Computed values

H penetration into Pt(111), the most weakly bound atom of an adsorbed layer of 14.8 H atoms/nm² (7 per cell), with the others left on the surface, from its most stable site on the surface to that up to 2.15 Å deep, no tunneling; BEEF-vdW + harmonic transition-state theory on rescaled rev-vdW-DF2 geometries and vibrations (remark: not checked against measurements); log10 of the rate constant in s⁻¹ (200 °C): 4.0; log10 of the rate constant in s⁻¹ (300 °C): 5.5; log10 of the rate constant in s⁻¹ (400 °C): 6.7
clean Co(0001), ordered monolayer of the thiol C8H18S (R-SH → RS* + ½ H2, R = octyl), 3.81 molecules per square nanometre, with 1 in the computational cell; rev-vdW-DF2 (remark: not checked against measurements; uncertain by about 0.2 μB); change in the ferromagnetic slab's spin moment on coating: -0.6 μB per molecule